| Formula | Space group | System | Method | Result |
|---|---|---|---|---|
| TiVS₄ | - | two-dimensional crystal | PBE | density of states within about 0.2 eV of the Fermi level 0.551 states/eV per atom; spin polarisation near the Fermi level 13.26 % |
| ZnSiN2 | P-6m2 | - | PBE+D3 | density of states within about 0.2 eV of the Fermi level 0.273 states/eV per atom; mean Fermi velocity 5.109 10⁵ m/s |
| SnSi₄CGe₄ | Cm, No. 8 | (001)-plane biaxial strain: -0.8% | PET-MAD-S 1.6 (machine-learned potential) | energy relative to the unstrained cell 1.433 meV/atom; mean in-plane stress, positive in tension -1.428 GPa |
| HfTi₃O₈ | P2/m, No. 10 | (001)-plane biaxial strain: +1.2% | GFN1-xTB (tight binding) | volume 9.9 Å³/atom |